{"formula": "unsupported (001) nanosheet comprising 6 cationic layers of antipolar Pbca-Hf₀.₅Zr₀.₅O₂", "case": "indexed on a 10.0 × 5.2 × 5.1 Å cell, Hf and Zr in alternate planes, bare, doped with 1 Ge for Hf per 53 Å² cell, dopants in the outermost cation layer", "xc": "LDA on r2SCAN+rVV10 geometries", "remark": "the same calculation in r2SCAN+rVV10 missed its lab check", "segregation energy per Ge atom from the film center, negative if favored [eV per Ge]": -1.148}